{"compound": "ScZrRuFe(110) slab", "space_group": "F-43m, no. 216", "system": "d_slab = 4.5 Å", "method": "PBEsol+SOC", "surface energy [J/m²]": 2.0}
{"compound": "Au12Ag3Cu", "space_group": "P4/mmm", "system": "neutral Cu-on-Ag antisite (site 1 of 2), 32-atom cell", "method": "r2SCAN", "mean outward shift of the defect site's first shell of neighbours [Å]": -0.042, "largest shift of a host atom [Å]": 0.065}
{"compound": "Mn5Si3-type Y5Si3", "system": "lead substitutional on yttrium (8-fold site), substitution level 1/30", "method": "r2SCAN", "substitution energy [eV]": 1.8}
{"compound": "Pb2SnS3", "space_group": "Pmmn", "method": "PBEsol", "volume [Å³ per atom]": 25}
{"compound": "PuSb2(110) slab", "space_group": "Cmce, no. 64", "system": "d_slab = 6.5 Å", "method": "optPBE-vdW", "density of states within about 0.4 eV of the Fermi level [states/eV per atom]": 2.430, "spin polarisation near the Fermi level [%]": 79.37, "largest spin moment on one atom [μB]": 5.188}
{"compound": "Hf2TaS2Se4", "space_group": "P3m1", "method": "r2SCAN+rVV10", "density of states within about 0.4 eV of the Fermi level [states/eV per atom]": 0.268}
{"compound": "LiN3(11-20) slab", "space_group": "R-3m, no. 166", "system": "d_slab = 9.7 Å", "method": "TM", "ionization potential [eV]": 5.9}
{"compound": "Ti3Ir2NiIn2Al(010) slab", "space_group": "Amm2, no. 38", "system": "d_slab = 19.0 Å", "method": "r2SCAN", "surface energy [J/m²]": 1.9}
{"compound": "CaSbO4", "space_group": "P-1, no. 2", "system": "fluorine substitutional on oxygen (site 2 of 4), substitution level 1/16", "method": "HSE06", "lattice constant a [Å]": 5.251, "lattice constant b [Å]": 5.541, "lattice constant c [Å]": 6.312, "mean distance from the doped site to its nearest neighbour [Å]": 2.276, "change in volume per atom [%]": 1.487}
{"compound": "In7GaP4As4", "space_group": "R3m", "system": "neutral P vacancy (site 1 of 4), 48-atom cell", "method": "HSE06", "computed gap between filled and empty levels [eV]": 0.000, "largest spin moment on one atom [μB]": 0.080}
{"compound": "HfTiTa2Ge2", "space_group": "I4mm, no. 107", "method": "PET-OMat-S (machine-learned potential)", "lowest optical phonon at the zone centre (negative if imaginary) [cm⁻¹]": 87.29}
{"compound": "Ti2Ru5Al3", "space_group": "P2/m, no. 10", "method": "PBEsol+DMFT", "largest lasting moment of a d shell in the paramagnet [μB]": 0.069, "largest instantaneous moment of a d shell [μB]": 1.527, "mass enhancement of the quasiparticles": 1.133}